Simulation summary

compound	system	theory	remark	result
Σ5 (740)/(810)[001] asymmetric tilt grain boundary in diamond-cubic Si	-	DFT-PBEsol	not checked against measurements	work of separation 2.72 J/m²
amorphous SiO2 with 4.1 OH per nm²	reaction O-H* + HfCp(NMe2)3 → O-Hf(C5H5)(NMe2)2* + HNMe2 (HfCp(NMe2)3 = (cyclopentadienyl)tris(dimethylamido)hafnium) at a full inhibitor layer of benzotriazole (bound by benzotriazole + OH* → C6H4N3* + H2O; 2.1 per nm²), 1.45 nm² cell	r²SCAN+rVV10	not checked against measurements; from a constrained structure, not a true saddle; one patch of a glass that a learned potential made; the slab has a lower form; the top may be a constrained point on the way into the layer	transition-state energy (relative to the separated reactants) -0.65 eV; shift of the transition-state energy by the inhibitor (inhibited less uninhibited surface, each at its best site) 0.95 eV
a-InGaZnO4 functionalized with OH at 6.9 groups/nm²	surface Ga atom (bonded to 3 O, and to O of the adsorbate; 1.3 Å below the adsorbate-free surface's top heavy atom) beside intact adsorbed CO2, areal coverage of 0.86 per square nanometer	PBEsol ΔSCF on r²SCAN+rVV10 geometries	its lab check passed, but had no case like this; one small patch, and a learned potential made the glass; the surface is metastable, as it has a lower form; its calibration, in a metal, may not carry over; at best metastable, as a reacted form is lower; a bond of the surface opens	core-level Ga 2p3/2 binding energy (from the vacuum level of the adsorbate-free surface, calibrated to one measured line) 1122.21 eV
formation of SiH2Cl* and Cl* from adsorbed SiH2Cl2 on (010)-oriented ScSi with Sc/Si surface termination (Miller indices for c < a < b)	-	harmonic transition-state theory on rev-vdW-DF2	this method missed its lab check on barriers; the program warned about an electronic state; it probably has a faster way to split; no saddle was found on the path	log10 of the backward rate constant in s⁻¹ (300 °C, per site at unit coverages) 5.9
GaP	Ge substituting for Ga, charge state +1	DFT-PBEsol	-	on-site force constant of Ge (in any direction) 12.5 eV/Å²
substitutional nitrogen impurity (N_O) in an amorphous oxide of In and Ga in the atomic ratio 2:1	-	DFT-HSE06	a learned potential made the glass; not checked against measurements, and a related check on crystals missed	standard deviation over sites of the transition level (+1/-1) 0.27 eV; standard deviation over sites of the transition level above valence band (+1/-1) 0.24 eV
amorphous In-Ga-Zn-O (In:Ga:Zn = 3:1:2)	O atom (bonded to 3 In and 1 Zn; 2.90 Å from the defect) at interstitial H (charge -1; as a hydroxyl; nearest metals Zn at 2.3 Å, Zn at 2.5 Å, In at 2.8 Å, In at 2.8 Å and Zn at 2.9 Å)	DFT-r2SCAN	not checked against measurements; a learned potential made the glass; it may ionize in a larger cell; metals trap two of the electrons, and in HSE06 such forms are almost never as stable as charge +1; without the cell's charged background, about 0.2 eV higher per unit of positive charge; with the core hole its sign may differ	initial-state O 1s binding-energy shift (relative to its element's mean in the defect-free film) -0.20 eV; initial-state O 1s binding-energy shift (relative to the same atom without the defect) -0.02 eV
vacancy-compensated In-doped Pca2₁ ZrO2, In on 6.25% of cation sites and vacancies on 1.56% of O sites	zero stress, one Zr30In2O63 special quasirandom structure (SQS)	DFT-PBEsol	not checked against measurements	mean optical permittivity 5.46
bare Ru(0001)	reaction C2F3O2* → CF3* + CO2 at a full inhibitor layer of CF3COOH (bound by CF3COOH → C2O2F3* + ½ H2; 6.3 per nm²), 1.57 nm² cell	RPBE//r²SCAN+rVV10	r2SCAN+rVV10 missed its lab check on layers' densities and losses; other bonds change too	activation barrier 2.54 eV; reaction energy (to the separated products) -1.37 eV
reaction of adsorbed N(CH3)2 with adsorbed H2O to form adsorbed HN(CH3)2 and OH on Mo(111)	-	harmonic transition-state theory on r²SCAN+rVV10//rev-vdW-DF2	the same calculation in rev-vdW-DF2 missed its lab check on barriers	log10 of the forward rate constant in s⁻¹ (200 °C, per site at unit coverages) 9.4; log10 of the forward rate constant in s⁻¹ (300 °C, per site at unit coverages) 9.8; log10 of the forward rate constant in s⁻¹ (400 °C, per site at unit coverages) 10.1; log10 of the backward rate constant in s⁻¹ (300 °C, per site at unit coverages) 7.0
gaseous InMe2(SH)	name: dimethyl(sulfanyl)indium	B2GP-PLYP-D3(BJ)//ωB97X-D3(BJ)	not checked against measurements	vertical ionization energy 9.17 eV; adiabatic ionization energy 8.51 eV; adiabatic electron affinity 0.57 eV; anion vertical detachment energy 1.39 eV
W (110), bare	HfCl4 adsorbed on a full inhibitor layer of p-toluidine (bound by toluidine → C7H8N* + ½ H2; 2.0 per nm²), less one molecule per cell,, 1.48 nm² surface unit cell	transition-state theory on optB88-vdW//r²SCAN+rVV10	not checked against measurements; with estimated vibrations	Arrhenius activation energy of molecular desorption (250 °C) 3.17 eV; log10 of the rate constant of molecular desorption in s⁻¹ (150 °C) -19.5; log10 of the rate constant of molecular desorption in s⁻¹ (250 °C) -12.3; log10 of the rate constant of molecular desorption in s⁻¹ (350 °C) -7.4